DFT results

the Mo(110)/w-Al0.67Sc0.33N(0001)/Mo(110) capacitor in short circuit (8 cation planes thick, ordered alloy with zigzag chains of the rarer cation, bcc Mo strained to fit the film, single domain, with Si in place of all the outermost cations at its top interface, polarized toward the top interface) was studied in TASK on r²SCAN+rVV10 geometries (remark: the same calculation in HSE06 missed its lab check), where its n-type SBH (polarization away from the interface) equals 1.36 eV, its Φ_n (P pointing toward the interface) equals 2.50 eV, its Schottky barrier for holes Φ_Bp (P away from the contact) equals 2.66 eV and its hole barrier height for polarization directed toward the interface equals 1.52 eV. water attack on cluster-modeled SiGe (SiH2(GeH3)-GeH3) with Si-Ge bond rupture in aqueous solution (without additional explicit water molecules, etchant 1 mol L⁻¹, direct path (no adduct)) was studied in B3LYP-D4/C-PCM (remark: this method missed its lab check; ωB97M-V's barriers for Ge and SiGe are far above those from measured etch rates), where its ΔG at 25 °C from the lower to the upper of the two points defining the ωB97M-V barrier equals 173.5 kJ mol⁻¹. Within rev-vdW-DF2//r²SCAN+rVV10, the etch step (*O)3SiF + HF(g) + HF(g) → (*O)2SiF2 + *OH + HF(g) (HF breaking the Si-O back bond, with a second HF as the proton's relay) on (101) α-cristobalite SiO2 bearing 4.9 NH2 groups per nm² (1.63 nm² slab model) (remark: r2SCAN+rVV10 missed its lab check on barriers; a better way to the gas may need less; the surface is metastable, as it has a lower form) is found to have a largest forward energy span between any two states of the reaction profile, including desorption of 1.62 eV. the reaction HCOOH* → COOH* + H* on Ru(10-15) precovered with 1.8 PhEt per nm² (1.69 nm² cell, PhEt: ethylbenzene) was studied in harmonic transition-state theory on RPBE//rev-vdW-DF2 (remark: an adsorbed state may be short-lived; the saddle is mainly another motion than the bond's breaking), where its log10(k_f/s⁻¹) at 200 °C equals 13.0, its log10(k_f/s⁻¹) at 300 °C equals 13.1 and its log10(k_f/s⁻¹) at 400 °C equals 13.1. An O atom (bonded to C, and to Ga of the surface) of intact adsorbed HCOOH on bare GaN(10-10) (coverage 1.01 per nm²) was studied in r²SCAN ΔSCF on r²SCAN+rVV10 geometries (remark: not checked against measurements; at best metastable, as a reacted form is lower), where its chemical shift ΔE_b of the oxygen 1s binding energy relative to oxygen bonded to carbon in HCOOH vapour equals -3.51 eV, its ΔBE_initial(O 1s) vs. O bonded to C in HCOOH(g) equals -0.91 eV and its final-state effect on the O 1s core-electron binding energy shift from O bonded to C in gaseous HCOOH equals -2.60 eV. Within HSE06 on r²SCAN geometries, an O atom (bonded to 2 In and 1 Ga; 3.14 Å from the defect) at an O vacancy (charge 0; the missing O was bonded to 2 In and 1 Ga; nearest metals Ga at 1.4 Å, In at 2.1 Å, In at 2.5 Å, Ga at 2.9 Å and Ga at 3.3 Å) in indium gallium oxide (amorphous, 1 In per 2 Ga) (remark: such values missed their lab check; a learned potential made the glass) is found to have a ¹⁷O quadrupolar coupling constant C_Q of 4.42 MHz. Within DFT-r2SCAN, decohesion at a (110) layer of interstitial hydrogen atoms in cubic Nb (Im-3m, no. 229) (3.24 H atoms/nm² (1 per 4 primitive surface cells), charge-neutral supercell, cleaved between atomic layers 2.34 Å apart) is found to have a segregation energy per H atom from the bulk to the relaxed fracture surface (negative for an embrittler) of -0.52 eV and a relaxed (W_sep − W_sep,pure)/W_sep,pure of -6.1 %. Within ωB97M-V/SMD//B3LYP-D4, the second transition state in the aqueous cleavage of the Si-N bond of Si(NHSiH3)(NH2)2-NHSiH3 (a cluster model of silicon nitride) by HO2⁻ (keeping its O-O bond) (3 further explicit waters, etchant at 1 mol/L, associative path; at this point: Si-N breaks and H transfer) is found to have a Wiberg bond index of the Si–N bond to the leaving group of 0.45, a q_IAO(central Si) of 1.68 e and an IAO charge on the leaving N of -1.07 e.